We ran r2SCAN+rVV10 on monoclinic SrAl4O7(001)/cubic LuNiSb(110) and found that its work of separation is 1.89 J/m², its shortest distance across is 2.14 Å and its interface dipole is -0.45 eV.
We ran r2SCAN+rVV10 on trigonal Pr2O3(0001)/rhombohedral GeSb2Te4(0001) and found that its work of separation is 0.29 J/m², its shortest distance across is 3.23 Å and its interface dipole is -0.01 eV.